Formula  Space group  Theory  me* [m_0]
ordered In0.25Ga0.75P  No. 160  DFT (PBEsol)  0.12